AgGaTeSe [Cc, monoclinic], vacant Te site (VTe) by DD-RSH-CAM -> transition level ε(+2/0) measured from the VBM 0.55 eV, transition level ε(+2/0) measured down from the CBM 1.09 eV, transition level ε(0/-1) measured from the VBM 1.11 eV, transition level ε(0/-1) measured down from the CBM 0.53 eV, transition level ε(-1/-2) measured from the VBM 1.37 eV, transition level ε(-1/-2) measured down from the CBM 0.27 eV
alpha-aluminum(III) oxide, Ti-Zn pair (TiAl–ZnAl) by HSE06 hybrid DFT -> transition level ε(-1/-2) measured from the VBM 6.83 eV, transition level ε(-1/-2) measured down from the CBM 1.27 eV